PBE predicts that CsRbCu<sub>2</sub>Hf<sub>2</sub>N<sub>4</sub> (I-42m) has an energy of mixing from RbCuHfN2 and CsCuHfN2 in the P-4m2 structure of 1.344 meV/atom. LDA predicts that the point defect Hg<sub>Ga</sub> (site 3 of 3) in Ga<sub>3</sub>AlN<sub>3</sub>P (P3m1) (1 out of 12) has a density of states within about 0.4 eV of the Fermi level of 0.069 states/eV per atom. r2SCAN+D3(BJ) predicts that AlIn3Se4 (P1) has a density of 5.387 g/cm³, a mean distance to the nearest neighbour of 2.547 Å, a lattice constant a of 6.032 Å, a lattice constant b of 6.353 Å, a lattice constant c of 6.361 Å and a mean distance from In to its 4 nearest neighbours of 2.705 Å. PET-OMat-S (machine-learned potential) predicts that the point defect V<sub>Nb</sub>[0] in Na<sub>2</sub>TaNbO<sub>6</sub> (R3) (40-atom cell, chemical potentials of the pure elements) has a formation energy of 16.01 eV. PBEsol predicts that Bi substituting for Ge (next to 3 Ge and 1 Si) in SiGe (P21/m) (under +2% of biaxial strain in the (001) plane ({110} on the underlying cubic axes), 1 in 16) has a lattice constant a of 5.644 Å, a lattice constant b of 4.002 Å, a lattice constant c of 7.823 Å, a mean distance from the doped site to its 4 nearest neighbours of 2.699 Å and a change in volume per atom of 0.645 %. PBE gives the point defect V<sub>O</sub>[0] (site 6 of 8) in ordered Zr<sub>0.25</sub>Ti<sub>0.75</sub>O<sub>2</sub> (P1) (periodic cell with 24 atoms) a largest shift of a host atom of 0.131 Å. HSE06 gives Cu<sub>3</sub>AlIn<sub>2</sub>O<sub>6</sub> (C2/m) a calculated band gap of 2.10 eV. PBE gives a sheet of skippenite (Bi<sub>2</sub>Se<sub>2</sub>Te) (R-3m) (1L nanosheet) an ionization energy of 5.90 eV. PBE+D3(BJ) gives In-site Sn in InGaAl2N4 (No. 111) (1-in-4 replacement) (remark: doubtful) a net spin moment of the cell of 0.000 μB and a largest spin moment on one atom of 0.000 μB. PBEsol gives the (1 0 0) facet of ZrTa<sub>2</sub>Ga<sub>9</sub> (C2/m) (20.7 Å thick) a work function of 4.29 eV. PET-OMat-S (machine-learned potential) predicts that the (11-20) facet of delafossite PtCoO<sub>2</sub> (8.4 Å thick) has a surface energy of 1.34 J/m². MACE-MPA-0+D3(BJ) (machine-learned potential) predicts that InGaS2 (P3m1) has a bulk modulus of 30 GPa.